MnFeVSb2P6O24 (R3); r2SCAN+U; calculated minimum direct energy gap 1.10 eV; bandgap calculated with spin–orbit coupling (SOC) 1.09 eV
C4H2BN (R3m); DFT-HSE06; calculated minimum direct energy gap 4.52 eV
zinc metaborate (I-42d); DFT-HSE06; calculated minimum direct energy gap 5.65 eV
Y3CsF10 (Fm-3m); DFT-HSE06; calculated minimum direct energy gap 9.52 eV
Li2CO3·H2O (C2/c); HSE06+D3; calculated minimum direct energy gap 7.26 eV; density ρ 1.90 g/cm3; ΔE vs. competing phases 23 meV per atom
wurtzite-derived orthorhombic zinc tin nitride (Pna2_1); DFT-HSE06; calculated minimum direct energy gap 1.35 eV; bandgap calculated with spin–orbit coupling (SOC) 1.36 eV
Rb2Ca3Si4Te4O24 (R-3); DFT-HSE06; calculated minimum direct energy gap 5.50 eV
CdHg3Te2S2 (C2); DFT-HSE06; calculated minimum direct energy gap 0.45 eV; bandgap calculated with spin–orbit coupling (SOC) 0.31 eV
V3Sr3Ba2O13 (P6_3/m); r2SCAN+U; calculated minimum direct energy gap 1.99 eV
NaCuMgSnS4 (I-4); HSE06+D3; calculated minimum direct energy gap 2.17 eV; bandgap calculated with spin–orbit coupling (SOC) 2.16 eV; density ρ 3.34 g/cm3; ΔE vs. competing phases 93 meV per atom
SnPBr (I4_1/a); DFT-HSE06; calculated minimum direct energy gap 1.64 eV
ZnMgGeSeBrCl3 (P3m1); DFT-HSE06; calculated minimum direct energy gap 3.22 eV; bandgap calculated with spin–orbit coupling (SOC) 2.87 eV
CsMgTeBr (P-42m); DFT-HSE06; calculated minimum direct energy gap 3.43 eV
Zn2PCl (P-3m1); DFT-HSE06; calculated minimum direct energy gap 0.20 eV; density ρ 3.50 g/cm3; ΔE vs. competing phases 95 meV per atom
Cu2GaAlS4 (I-4); DFT-HSE06; calculated minimum direct energy gap 2.61 eV; density ρ 3.88 g/cm3; ΔE vs. competing phases 1 meV per atom
Zn2HgMg2S5 (C2); DFT-HSE06; calculated minimum direct energy gap 3.04 eV